formula & system & method & remark & result \\
\hline
gas-phase dissociation TiCp(NMe2) → Ti(NMe2) + Cp & - & PBE0-D3(BJ)//ωB97X-D3(BJ) & not checked against measurements; a ground state's spin is unsure & bond dissociation energy at 0 K 4.26 eV \\
uncovered (0001) face of ruthenium & surface Ru atom (bonded to 9 Ru, and to F of the adsorbate; level with the adsorbate-free surface's top heavy atom; one of 3 alike) beside intact adsorbed HfF4, coverage 0.99 per nm² & PBEsol ΔSCF on r2SCAN+rVV10 geometries & its lab check passed, but had no case like this & core-level Ru 3d5/2 binding energy (from the Fermi level, calibrated to one measured line) 279.85 eV; core-level Ru 3d5/2 binding-energy shift (relative to the substrate's own line) -0.15 eV \\
F-43m InAs host with zinc incorporated at 3.7% of the indium lattice positions (6.6×10²⁰ cm⁻³) & periodic array of neutral dopants, at the undoped r2SCAN+rVV10 lattice, no spin-orbit coupling & LAK on r2SCAN geometries & not checked against measurements & band velocity relative to the undoped band's (corrected for the array's band folding, at the Fermi surface) 0.99; spectral weight kept by the unfolded band (at the Fermi surface) 98 %; share of the band on Zn (at the Fermi surface) 1.9 %; share of the band on the replaced atom before doping (at the Fermi surface) 1.0 % \\
amorphous SiO$_2$ film surface with an areal OH density of 4.1/nm² & (1,3-cyclohexadiene)(p-cymene)ruthenium adsorbed on a full inhibitor layer of acetic acid (bound by AcOH + OH* → C2H3O2* + H2O; 3.4 per nm²), 1.45 nm² cell & r2SCAN+rVV10 & not checked against measurements; one patch of a glass that a learned potential made; the slab has a lower form & molecular adsorption energy (negative if bound) -0.87 eV \\